Task: estimate the HSE06 result for Ba_Hf–H_i in monoclinic hafnia [P2_1/c] (charge 0, spin 1/2, about C1 symmetry, nucleus: Ba with 8 O at 2.39 to 3.22 Å and 1 H at 2.95 Å, part of the defect, 4.43 Å from the atom with the most spin) (remark: this charge is never the stable one).
Answer: e²qQ/h of ¹³⁷Ba -126 MHz, EFG asymmetry parameter η 0.58, Voronoi atomic spin population ρ 0.023 electrons, s-projected spin magnetization within the atom's PAW sphere 0.002 electrons, integrated p spin density inside the atomic PAW sphere 0.015 electrons and atomic d spin population ρ_d (PAW sphere) 0.009 electrons